First-principles data

crystal  method  work of separation [J/m²]  shortest distance across [Å]  contact potential [eV]
rhombohedral Bi(0001)/orthorhombic Ag₃Sn(100) interface  r2SCAN+rVV10  0.75  2.88  -0.42